When a surface Co atom (bonded to H and 9 Co, and to Si of the adsorbate; 0.1 Å above the adsorbate-free surface's top heavy atom; one of 3 alike) beside the adsorbed product of the step SiH2* → SiH* + H* (earlier: SiH4 dissociates at its bond to H, then the fragment gives H to the face) on clean (0001) surface of cobalt (coverage 1.19 per nm²) is calculated with r2SCAN ΔSCF on r2SCAN+rVV10 geometries (remark: its lab check passed, but had no case like this; the product may have lower forms; about the mean of a spin-split line), the binding energy offset of the cobalt 2p3/2 photoemission peak from the substrate's own peak is 0.01 eV, the initial-state component of the Co 2p3/2 binding energy shift with respect to the substrate line is -0.03 eV and the final-state component of the Co 2p3/2 CLS (referenced to the substrate line) is 0.04 eV.